DFT results

diamond cubic Si (Fd-3m), Ge on Si's site next to a vacancy of Si, charge +1, spin 1/2, about Cs symmetry, nucleus: Si with 4 Si at 2.35 to 2.36 Å, 3.84 Å from the atom with the most spin by HSE06 (remark: sensitive to the k-mesh; the isotropic part lacks core polarization) => isotropic ²⁹Si hyperfine coupling a -27.5 MHz, axial ²⁹Si hyperfine coupling b (A∥ = a + 2b) -4.82 MHz
β-Si3N4 (P63/m), Zn on Si's site, charge -1, spin 1/2, about Cs symmetry, nucleus: Si with 4 N at 1.72 to 1.74 Å, 1.74 Å from the atom with the most spin, mean of 2 alike by PBEsol on HSE06 geometries (remark: the isotropic part lacks core polarization) => isotropic ²⁹Si hyperfine coupling a 20.1 MHz, axial ²⁹Si hyperfine coupling b (A∥ = a + 2b) 0.42 MHz
4H-SiC (P63mc), B on C's site next to interstitial O, 4H polytype, charge 0, spin 1/2, on the hexagonal site of C, about Cs symmetry, nucleus: Si with 1 O at 1.63 Å and 3 C at 1.85 Å, 2.68 Å from the atom with the most spin by HSE06 (remark: this charge is never the stable one; the isotropic part lacks core polarization) => isotropic ²⁹Si hyperfine coupling a -58.5 MHz, axial ²⁹Si hyperfine coupling b (A∥ = a + 2b) -5.09 MHz